Computed values

Sc3InN4 (space group I4/mmm) by DFT-LDA → calculated largest energy gap near the Fermi level 0.511 eV, calculated E_gap (HOMO-LUMO) 0.511 eV
In2SbCl (space group P-6m2), sheet, 1 layer by DFT-LDA (remark: doubtful) → electron affinity χ 3.84 eV
copper(II) bromide (CuBr2) (space group C2/m), Al on the Cu site (Al_Cu), -0.8% equibiaxial strain parallel to (001), Al doping level 8.33% by GFN1-xTB (tight binding) (remark: doubtful: the average over energy may be far from the value at the Fermi level itself, and can even change the other way) → mean density of states in a window of roughly ±0.4 eV centred on EF 0.867 states/eV per atom
MgGeSi2N4 (space group I-4) by r²SCAN+SOC (remark: doubtful: the cell and its end members may not have kept one structure) → alloy formation enthalpy from the I-42d parent compounds MgSiN2 and GeSiN2 41.70 meV/atom
NbSSe (space group R3m), two-dimensional (2D) nanosheet, 1L nanosheet by optB88-vdW (remark: doubtful) → work function 5.85 eV
AlBNAs (space group P-6m2) by PBE+D3(BJ) → mean atomic volume 14.9 Å³/atom
MgCdAl2Ga2O8 (space group Imm2) by HSE06@PBE → calculated E_gap 4.45 eV
YSc2AlN4 (space group R3m) by GGA-PBE (remark: doubtful: the gap is so narrow that the bands may be inverted) → electron band mass 0.27 m_e
Cu2InGaO4 (space group P-3m1) by MACE-MPA-0 (machine-learned potential) → single-crystal elastic constant C44 27.30 GPa, ν (Hill average) 0.347, longitudinal acoustic velocity (polycrystalline average) 5.579 km s⁻¹, speed of sound (shear waves, polycrystal) 2.697 km s⁻¹, Debye temperature from elastic wave velocities 384.4 K
zirconium ditelluride (ZrTe2), two-dimensional (2D) nanosheet by GGA-PBEsol → mean density of states in a window of roughly ±0.4 eV centred on EF 0.316 states/eV per atom
Ti4InC2Sb (space group P-6m2) by PET-MAD-S 1.6 (machine-learned potential) → Voigt–Reuss–Hill shear modulus 84.94 GPa, aggregate Young's modulus Y (VRH) 208.3 GPa, single-crystal elastic constant C11 236.5 GPa, single-crystal elastic constant C12 76.54 GPa, single-crystal elastic constant C13 62.91 GPa, single-crystal elastic constant C33 264.4 GPa
SnGe2W3O15 (space group Cm) by SevenNet-l3i5 (machine-learned potential) → mean atomic volume 12.3 Å³/atom